Simulation summary

Within r2SCAN, the recoil ejection of Cl from the surface of initially bare W(110), then modified (added Cl: 7.1 per nm²) (kick along the outward normal to the Cl atom, which has 3 Cl-W bonds to the surface and is outermost, 0.85 nm² cell at 0 K) is found to have a mean length of its Cl-W bonds to the surface (before the kick) of 2.61 Å, a Bader charge of the kicked Cl (before the kick) of -0.57 e and a mean Bader charge of the W bonded to it (before the kick) of 0.25 e.